A W_Ni center in B2 nickel monoaluminide in Pm-3m was studied in r2SCAN (remark: not checked against measurements), where its relaxation volume equals 8.9 Å^3, its biaxial strain coefficient of the formation energy, (001) plane, tensile strain positive equals -70 meV/% and its ∂E_form/∂ε for [100] uniaxial loading with free lateral relaxation, tensile strain positive equals -21 meV/%.
the aqueous cleavage of the Si-N bond of Si(OH)-NH at a corner of the cage Si4(NH)6, whose other corners bear H (a cluster model of silicon nitride) by HF2⁻ (3 further explicit waters, etchant at 1 mol/L, direct path with no adduct) was studied in ωB97M-V/C-PCM//B3LYP-D4 (remark: this method missed its lab check; the change with temperature is unreliable; ωB97M-V's Si-N barriers are far below those from measured etch rates), where its log10 of the per-bond transition state theory rate in s⁻¹ at 80 °C in 1 M etchant equals 2.6.